Compound & Symmetry & System & Functional & Remark & Result \\
\hline
aluminium nitride & - & Mn(i) migration, wurtzite, +2 charge state, unpaired electrons: 5 & RPA+ on HSE06's orbitals & r2SCAN's value in the smaller cell, where this and the later corrections are taken, differs from the larger cell's by 0.20 eV; this method missed its lab check & migration energy within the (0 0 1) plane 1.33 eV \\
TiSn(PO4)2 & P21/m & - & r2SCAN+rVV10 & - & ΔEf -2.47 eV/atom \\
orthorhombic-I zirconium oxide & - & small hole polaron & DFT (r2SCAN) & - & self-trapping energy 0.59 eV; Et − Ev 1.63 eV; structural distortion energy ΔE_dist 1.04 eV; hopping barrier 0.07 eV \\
ScVTe2O8 & P21/c & O-site vacancy, site 4e at 0.24 0.57 0.86, in the growth that favours it most & r2SCAN+rVV10 with HSE06 band edges & - & charge-state +2 formation energy (EF at the VB maximum) -3.47 eV; charge-state +1 formation energy (EF at the VB maximum) -0.92 eV \\
YSc2N3 & P-3m1 & Sc self-interstitial & r2SCAN with HSE06 band edges & further charges may be stable & ε(3+/2+) − Ev 0.90 eV; Ec − ε(3+/2+) 0.01 eV; ε(2+/+) − Ev 0.91 eV; Ec − ε(2+/+) 0.00 eV; ε(+/0) − Ev 0.91 eV; Ec − ε(+/0) 0.00 eV \\
La3AgSiS7 & P63 & Mg atom occupying a La lattice site, in the growth that favours it most & r2SCAN with HSE06 band edges & further charges may be stable & charge-state +1 formation energy (EF at the VB maximum) 1.32 eV; charge-state -1 formation energy (EF at the VB maximum) 2.56 eV \\
ZrNiP2 & P4/nmm & (112) face, top layer P, then Zr & DFT (r2SCAN) & - & surface energy 1.37 J/m2 \\
beta-trisilicon tetranitride & - & complex of a Ge atom occupying a Si lattice site and a Si antisite on the N site & hybrid DFT (HSE06) & Ge_Si–Si_N(+1) can rearrange into a lower defect; the host may rearrange around Ge_Si–Si_N(+1); Ge_Si–Si_N(0) can rearrange into a lower defect; Ge_Si–Si_N can rearrange into a lower defect & metastable ε(+/0) − Ev 2.56 eV; metastable Ec − ε(+/0) 3.21 eV \\
PtNb8S20 & C2/m & (101) surface, ending in S over 3 S & r2SCAN+rVV10 & - & surface energy 0.30 J/m2 \\
Sc3MgRu2 & P4/mmm & (100) surface, ending in half a plane of MgRu2 over 3 Sc & DFT (r2SCAN) & - & surface energy 1.84 J/m2 \\
yttrium molybdate & Pba2 & Cl atom occupying an O lattice site, site 4c at 0.18 0.37 0.64 & hybrid DFT (HSE06) & - & ε(+/0) − Ev 3.94 eV; Ec − ε(+/0) 1.10 eV \\
gadolinium disilicate & Pnma & (100) face, top layer Si, then 2 O & DFT (r2SCAN) & - & mean of the two principal surface stresses (tension positive) 0.3 N/m \\
ZrPt3Al2 & P63/mmc & (10-10) face, top layer half a layer of ZrPt, then PtAl & DFT (r2SCAN) & - & surface energy 2.06 J/m2 \\
Pt2ZrIn & Fm-3m & (110) face, top layer Pt2ZrIn, then Pt2ZrIn & DFT (r2SCAN) & - & E_vac − EF 4.21 eV \\
theta-aluminium oxide & - & complex of a Mg atom occupying an Al lattice site and a Si atom occupying an Al lattice site & DFT (r2SCAN) & - & ε(+/0) − Ev -0.47 eV; ε(0/2−) − Ev 5.71 eV \\
Eu2CdAs2 & Cmc21 & (010) surface, ending in Eu over As & r2SCAN+rVV10 & - & mean of the two principal surface stresses (tension positive) 0.0 N/m \\
Ca5Zn4 & C2/m & (001) face, top layer CaZn, then CaZn, CaZn and CaZn & DFT (r2SCAN) & - & E_vac − EF 3.02 eV \\
K(H2SO4)(HSO4) & P21/c & (011) surface, ending in 2 O over H, from the bulk band edges & DFT (r2SCAN) & - & ionization potential (IP) 7.94 eV \\
Cu2Ga2Se3S & C2 & (110) face, top layer S, then Ga and, on the other side, top layer Cu, then Se & DFT (r2SCAN) & - & γ_avg 0.51 J/m2; mean direction-averaged surface stress (tensile positive) -0.1 N/m \\
antifluorite Na2Se & Fm-3m & Ca on Na's site & DD-RSH-CAM & - & ε(+/0) − Ev 4.21 eV; Ec − ε(+/0) 0.09 eV \\
indium sesquioxide & Ia-3 & Co(i) migration, bixbyite, +2 charge state, unpaired electrons: 3 & hybrid DFT (HSE06) & - & migration barrier in all three dimensions 0.79 eV \\
Ag2CdGeTe2Se2 & C2 & F on Se's site, in the growth that favours it most & r2SCAN+rVV10 with HSE06 band edges & - & charge-state +1 formation energy (EF at the VB maximum) 0.81 eV; charge-state -1 formation energy (EF at the VB maximum) 1.92 eV \\
ordered Mg0.75Zn0.25O & P4/mmm & O-site vacancy, site 1d at 0.5 0.5 0.5 & r2SCAN with HSE06 band edges & - & number of unpaired electrons in the +2 charge state 0.00; number of unpaired electrons in the +1 charge state 1; number of unpaired electrons in the 0 charge state 0.00 \\
cubic BaFeO3 & Pm-3m & neutral Fe-site vacancy, Fe-rich & r2SCAN+U & - & ΔEf without atomic relaxation 8.62 eV; Δμ_tot -6.3 μ_B \\